DFT results

Calculations on MnPo2 (Pa-3) with r²SCAN+rVV10 yield a maximum local moment m_max of 4.37 μB, a J_s of 0.00 T, an absolute spin polarisation at the Fermi level of 0.00 % and an E(lowest non-FM order) − E(FM) of -102 meV per magnetic atom.